Formula; Space group; System; Method; Remark; Result
tetragonal Ta8Ni3Pt; I4/m; -; r2SCAN-L; -; D(E) averaged from about 0.4 eV below to about 0.4 eV above EF 0.866 states/eV per atom
monoclinic HfSn3S4Se2Te2; Cm; -; LDA; -; D(E) averaged from about 0.4 eV below to about 0.4 eV above EF 0.270 states/eV per atom
orthorhombic CuNiO2; Pmmm; -; r2SCAN; -; D(E) averaged from about 0.4 eV below to about 0.4 eV above EF 0.496 states/eV per atom
monoclinic Cd2Ga2Sn3; C2/c; P-1 chemical order, 75% hetero-pairs; r2SCAN; -; "D(E) averaged from about 0.4 eV below to about 0.4 eV above EF 0.418 states/eV per atom; energy measured from that of the P-1 ordering with an unlike-pair fraction of 50% 4.297 meV/atom"
tetragonal Ti8NiZn3; P4/mmm; -; MS1; -; D(E) averaged from about 0.4 eV below to about 0.4 eV above EF 0.787 states/eV per atom
TiWNi2Si2; P21/m; at 5 GPa; PBEsol; -; D(E) averaged from about 0.4 eV below to about 0.4 eV above EF 0.610 states/eV per atom
triclinic HfPd3Te2Se6; P1; -; WC; -; D(E) averaged from about 0.4 eV below to about 0.4 eV above EF 0.384 states/eV per atom
tetragonal HfIrSb; P4/nmm; -; PBEsol; doubtful; D(E) averaged from about 0.4 eV below to about 0.4 eV above EF 0.353 states/eV per atom
orthorhombic Ta6W5Nb; Immm; -; vdW-DF; -; D(E) averaged from about 0.4 eV below to about 0.4 eV above EF 0.868 states/eV per atom
cubic MnAl12; Im-3; -0.75% (001) biaxial strain; LDA; -; D(E) averaged from about 0.4 eV below to about 0.4 eV above EF 0.293 states/eV per atom
Ba2Pd3P3; Immm; -; r2SCAN; -; D(E) averaged from about 0.4 eV below to about 0.4 eV above EF 0.341 states/eV per atom
orthorhombic AgCu2MnSe4; Fmm2; -; r2SCAN; -; "D(E) averaged from about 0.4 eV below to about 0.4 eV above EF 0.651 states/eV per atom; spin polarization near the Fermi level 27.89 %; highest spin magnetic moment among all atomic sites 3.719 μB"
rhombohedral Ag6BiAsO8; R3; -; revTPSS; -; D(E) averaged from about 0.4 eV below to about 0.4 eV above EF 0.420 states/eV per atom
trigonal Ni7PtSn8; P-3m1; -0.75% uniaxial strain parallel to [1-100]; HISS; -; "D(E) averaged from about 0.4 eV below to about 0.4 eV above EF 0.323 states/eV per atom; strain-induced change in total energy 0.317 meV/atom; uniaxial stress σ (positive in tension) -0.818 GPa"
monoclinic Mo2RhNi8; C2/m; -; r2SCAN; -; D(E) averaged from about 0.4 eV below to about 0.4 eV above EF 1.013 states/eV per atom
orthorhombic VGe2 (vanadium digermanide); Pnma; -; HSE06; -; D(E) averaged from about 0.4 eV below to about 0.4 eV above EF 0.490 states/eV per atom
triclinic Pt2S2SeTe; P1; Cm chemical order, 46% hetero-pairs; r2SCAN+rVV10; -; D(E) averaged from about 0.4 eV below to about 0.4 eV above EF 0.255 states/eV per atom
orthorhombic BaSrMg5Hg5; Pmmm; lattice fixed to that of BaSrMg5Ag5; PBEsol; -; D(E) averaged from about 0.4 eV below to about 0.4 eV above EF 0.481 states/eV per atom
trigonal Ti4SnSe6Te4; P3m1; lattice fixed to that of Hf4SnSe6Te4; SG4; -; D(E) averaged from about 0.4 eV below to about 0.4 eV above EF 0.593 states/eV per atom
monoclinic VTi5C6; C2/m; +1.5% (100) biaxial strain; SCAN; -; D(E) averaged from about 0.4 eV below to about 0.4 eV above EF 0.248 states/eV per atom
orthorhombic NbW3S4Se4; Imm2; +1% uniaxial strain parallel to [001]; r2SCAN+D3(BJ); -; "D(E) averaged from about 0.4 eV below to about 0.4 eV above EF 0.285 states/eV per atom; strain-induced change in total energy 1.260 meV/atom; uniaxial stress σ (positive in tension) 1.957 GPa"
MgZr2Pt9; P4/mmm; +2% biaxial strain in the (110) plane; WC; -; D(E) averaged from about 0.4 eV below to about 0.4 eV above EF 0.567 states/eV per atom
hexagonal YNi4B; P6/mmm; -; r2SCAN+rVV10; -; D(E) averaged from about 0.4 eV below to about 0.4 eV above EF 0.563 states/eV per atom
hexagonal HfCo6Ge6; P6/mmm; +0.8% (10-10) biaxial strain; r2SCAN; -; "D(E) averaged from about 0.4 eV below to about 0.4 eV above EF 0.584 states/eV per atom; strain-induced change in total energy 2.157 meV/atom; average in-plane stress (tensile positive) 3.317 GPa"
orthorhombic Nb5B6; Cmmm; -2.4% (100) biaxial strain, out-of-plane dimension fixed; mBEEF; -; D(E) averaged from about 0.4 eV below to about 0.4 eV above EF 0.251 states/eV per atom
Ti2PtAl3; P63/mmc; -; PBEsol; -; "D(E) averaged from about 0.4 eV below to about 0.4 eV above EF 0.966 states/eV per atom; spin polarization near the Fermi level -1.21 %; highest spin magnetic moment among all atomic sites 0.087 μB"
monoclinic VCrB2; Pm; -; r2SCAN; -; "D(E) averaged from about 0.4 eV below to about 0.4 eV above EF 0.498 states/eV per atom; energy relative to the ordered C2/m structure -8.017 meV/atom"
TaSn3S5Te3; P3m1; -; r2SCAN+D3(BJ); -; D(E) averaged from about 0.4 eV below to about 0.4 eV above EF 0.548 states/eV per atom
trigonal Hf3Zr2VN6; P3m1; +1% (0001) biaxial strain; r2SCAN; -; "D(E) averaged from about 0.4 eV below to about 0.4 eV above EF 0.416 states/eV per atom; strain-induced change in total energy 4.334 meV/atom; average in-plane stress (tensile positive) 5.748 GPa"
monoclinic In2BiO5; C2/c; -; r2SCAN; -; D(E) averaged from about 0.4 eV below to about 0.4 eV above EF 0.256 states/eV per atom
AgWP2S6; P2/c; -; LDA; -; D(E) averaged from about 0.4 eV below to about 0.4 eV above EF 0.160 states/eV per atom
monoclinic TaNbSi2P2; Pm; lattice fixed to that of TaNbAs2P2; r2SCAN; doubtful: a control may not isolate what it is meant to, or may not be quite as described; D(E) averaged from about 0.4 eV below to about 0.4 eV above EF 0.465 states/eV per atom